Calculated properties

[r2SCAN meta-GGA] Cu₃As (space group Pm3̄m, #221), (210) facet: electron work function = 5.04 eV
[HSE06 hybrid DFT] PrInO₃ perovskite: aa component of the lattice thermal conductivity tensor at 300 K (phonon Boltzmann equation, DFT-HSE06) = 3.56 W/(m·K), phononic thermal conductivity κ_ph parallel to the crystallographic b axis at 300 K from the BTE at the HSE06 level = 3.30 W/(m·K), lattice thermal conductivity along the c axis at 300 K (BTE, HSE06) = 3.51 W/(m·K), mean free path above which phonons carry half of the heat at 300 K (Boltzmann transport, HSE06) = 38.5 nm, average isotopically pure lattice thermal conductivity at 300 K (BTE, HSE06) = 3.47 W/(m·K), τ_4ph⁻¹/τ_tot⁻¹ for heat-carrying phonons at T = 300 K (HSE06, Boltzmann equation) = 15.6 %
[r²SCAN+D4] Sb₃TeS₂ (space group P3̄m1, #164): atomic volume = 27.9 A^3/atom
[r2SCAN meta-GGA] tetragonal ZrOS (space group P4/nmm, #129): EPC constant λ at an n-type doping level of 0.05 electrons/atom (r2SCAN) = 0.276, α²F-weighted log-average phonon energy from r2SCAN with 0.05 excess electrons per atom = 24.3 meV, anisotropic T_c at a doping of 0.05 electrons per atom (r2SCAN) = 0.4 K, r2SCAN superconducting transition temperature at a doping of 0.05 electrons per atom = 0.0 K